{"compound": "Ag2AuSn", "space_group": "#119", "system": "indium replacing silver (InAg) (site 1 of 2), 1/16 substitution", "method": "r2SCAN+SOC", "remark": "doubtful", "substitution energy [eV]": 0.60}
{"compound": "BaIr2", "space_group": "#212", "system": "silicon replacing iridium (SiIr), 1/16 substitution", "method": "r2SCAN+SOC", "remark": "doubtful: it includes the strain energy of another functional's geometry", "substitution energy [eV]": -0.86}
{"compound": "Ag5La", "space_group": "#191", "system": "magnesium replacing silver (MgAg) (6-fold site), 1/30 substitution", "method": "SevenNet-l3i5 (machine-learned potential)", "substitution energy [eV]": -0.09}
{"compound": "MgRh4TiZn2", "space_group": "#123", "system": "cadmium replacing zinc (CdZn) (site 1 of 2), 1/8 substitution", "method": "GGA-PBEsol", "substitution energy [eV]": 1.05}
{"compound": "Zr3CuAl3Si2", "space_group": "P31m", "system": "In substituting for Al, 1 in 9", "method": "r2SCAN+SOC", "substitution energy [eV]": 0.98}
{"compound": "CsH2O2P", "space_group": "#62", "system": "antimony replacing phosphorus (SbP), 1/8 substitution", "method": "HSE", "substitution energy [eV]": 4.39}
{"compound": "C3NS3Sc8", "space_group": "#166", "system": "yttrium replacing scandium (YSc) (6-fold site), 1/16 substitution", "method": "r²SCAN", "substitution energy [eV]": 0.58}
{"compound": "Al7P6As", "space_group": "Imm2", "system": "Sn substituting for Al (site 1 of 4), 1 in 14", "method": "HSE", "remark": "doubtful: it includes the strain energy of another functional's geometry", "substitution energy [eV]": 2.44}
{"compound": "CdP2", "space_group": "#33", "system": "lithium replacing cadmium (LiCd), 1/8 substitution", "method": "GGA-PBEsol", "substitution energy [eV]": 0.16}
{"compound": "CoNiCuAl2", "space_group": "P3m1", "system": "Au substituting for Cu, 1 in 6", "method": "GGA-PBEsol", "substitution energy [eV]": -0.39}
{"compound": "LaMnSiN", "space_group": "P4/nmm", "system": "Zn substituting for Mn, 1 in 8", "method": "r²SCAN", "substitution energy [eV]": 0.08}
{"compound": "AlGa2P3", "space_group": "#6", "system": "cadmium replacing aluminum (CdAl) (site 1 of 2), 1/4 substitution", "method": "PET-OMAD-S (machine-learned potential)", "substitution energy [eV]": 1.76}
{"compound": "Ga3In4Sb7", "space_group": "#119", "system": "germanium replacing gallium (GeGa) (site 2 of 2), 1/6 substitution", "method": "DFT-LDA", "remark": "doubtful: it includes the strain energy of another functional's geometry", "substitution energy [eV]": 0.96}
{"compound": "B11 AgTi", "space_group": "#129", "system": "copper replacing silver (CuAg), 1/16 substitution", "method": "DFT-LDA", "remark": "doubtful: it includes the strain energy of another functional's geometry", "substitution energy [eV]": 0.21}
{"compound": "MgAl2GeN4", "space_group": "Pm", "system": "O substituting for N (next to 1 Al, 1 Ge and 2 Mg), 1 in 16", "method": "GGA-PBEsol", "substitution energy [eV]": -1.45}
{"compound": "Mo6Se8Sr", "space_group": "#148", "system": "tellurium replacing selenium (TeSe) (3-fold site), 1/16 substitution", "method": "PET-OMat-S (machine-learned potential)", "substitution energy [eV]": 0.95}
{"compound": "Co4Ge4Hf3", "space_group": "#12", "system": "tungsten replacing hafnium (WHf) (6-fold site), 1/9 substitution", "method": "r2SCAN+SOC", "remark": "doubtful: it includes the strain energy of another functional's geometry", "substitution energy [eV]": 2.93}
{"compound": "MoNi4Pt", "space_group": "#216", "system": "cobalt replacing nickel (CoNi), 1/16 substitution", "method": "r²SCAN", "substitution energy [eV]": 0.34}
{"compound": "Al2Au8Y", "space_group": "#12", "system": "zirconium replacing yttrium (ZrY), 1/4 substitution", "method": "BLYP", "remark": "doubtful: it includes the strain energy of another functional's geometry", "substitution energy [eV]": 1.58}
{"compound": "Mn3SnGe2", "space_group": "P6/mmm", "system": "In substituting for Ge, 1 in 12", "method": "MACE-MPA-0 (machine-learned potential)", "substitution energy [eV]": 1.03}
{"compound": "UIn3", "space_group": "Pm-3m", "system": "Si substituting for In, 1 in 24", "method": "PET-OMat-S (machine-learned potential)", "substitution energy [eV]": 0.24}
{"compound": "Ga3RhSc2", "space_group": "#194", "system": "cadmium replacing gallium (CdGa), 1/18 substitution", "method": "vdW-DF2", "remark": "doubtful: it includes the strain energy of another functional's geometry", "substitution energy [eV]": 0.54}
{"compound": "ordered CdS0.5Se0.5", "space_group": "#115", "system": "phosphorus replacing selenium (PSe), 1/8 substitution", "method": "r2SCAN+D3(BJ)", "substitution energy [eV]": 2.30}
{"compound": "GeO3Zn ilmenite", "system": "arsenic replacing germanium (AsGe), 1/8 substitution", "method": "r2SCAN+rVV10", "substitution energy [eV]": 3.39}